Computed values

Calculations on a defect pair of H at an interstitial site and C-site Cl in 4H-SiC in P6_3mc, hexagonal (4H polytype, charge +1, spin 1/2, on the quasi-cubic site of C, about C1 symmetry, nucleus: Si with 3 C at 1.83 Å, 1 Cl at 2.51 Å and 2 Si at 2.61 to 2.62 Å, with the most spin) with hybrid DFT (HSE06) (remark: the isotropic part lacks core polarization) yield a ²⁹Si isotropic hf coupling (A_xx + A_yy + A_zz)/3 of -134 MHz and an axial spin-dipolar term b of the ²⁹Si A-tensor (A∥ = a_iso + 2b) of -50.3 MHz.